First-principles data

| compound | space group | method | result |
|---|---|---|---|
| PdRb2S2 | Immm | HSE06 | calculated smallest direct gap 2.812 eV |
| BiNa3S4 | I-43m | PBEsol | calculated smallest direct gap 0.675 eV |
| LuO8Si2Ta | I-4m2 | HSE06 | calculated smallest direct gap 5.400 eV; reciprocal of the direction-averaged inverse hole effective mass 2.630 m_e |
| HgMg6Se3Te4 | R3m | HISS | calculated smallest direct gap 1.919 eV; reciprocal of the direction-averaged inverse hole effective mass 0.306 m_e |